Crystal & System & Functional & Remark & Encounter complex energy relative to the infinitely separated molecule and glass [eV] \\
\hline
amorphous SiCN:H dielectric whose H atomic fraction is 39% (represented by Si36N22C28H54) & reaction Si-C + CH3OH → Si-OCH3 + H-C of one molecule with one Si-C bond, at one 1.92 Å Si–C linkage selected for a low-energy saddle point, target Si bonded to 2 N and 2 C, leaving C to 1 H and 3 Si, with Si–C–X angles of 93°, 102° and 146° & PBE0-D3(BJ) on r²SCAN+rVV10 geometries & not checked against measurements; the glass is a bond-switching model & -0.57 \\
porous organosilicate glass (SiCOH) with two methyl groups to three Si (modelled as Si27C18O45H54) & reaction Si-CH3 + HCl → Si-Cl + CH4 of one molecule with one Si-CH3 bond, at one 1.84 Å bond picked for a low transition state, with the attacked Si bonded to O at 1.62, O at 1.62, O at 1.63 and C at 1.84 Å, and the leaving C to 3 H and 1 Si at angles of 111°, 111° and 112° to the bond & r²SCAN on r²SCAN+rVV10 geometries & not checked against measurements; the glass is a bond-switching model & -0.24 \\